First-principles data

orthorhombic Mn2Pd7Au3 [Fmmm] by r2SCAN -> mean Bader basin volume (Mn) 10.9 Å³, mean Bader basin volume (Pd) 15.8 Å³, mean Bader basin volume (Au) 18.1 Å³
tetragonal MgMnCu4Ga2 [P4/mmm] by r2SCAN -> volume 13.4 Å³/atom